DFT results

Sr2BiSe4 in Pbam
functional: r2SCAN+rVV10
mean Bader effective charge Q_B of Sr: 1.51 e
mean Bader effective charge Q_B of Bi: 1.17 e
mean Bader effective charge Q_B of Se: -1.05 e